Calculated properties

crystal & symmetry & method & cell volume per atom [Å³/atom] \\
\hline
SnCdSe2 & P3m1 & MACE-MPA-0 (machine-learned potential) & 34 \\